DFT results

| Crystal | Case | Functional | d<sub>reactant</sub>(Ta-N), leaving ligand [Å] | Σ(Wiberg-Mayer bond orders) to the leaving ligand | Relaxed force constant of the dissociating bond [N/m] | Atoms-in-molecules (AIM) charge on the leaving ligand in the reactant [e] | Unrelaxed electronic dissociation energy [kJ/mol] |
|---|---|---|---|---|---|---|---|
| gas-phase reaction TaCl5(NCMe) → TaCl5 + MeCN | NCMe: acetonitrile | PBE0-D3(BJ) | 2.270 | 0.36 | 102 | 0.07 | 118 |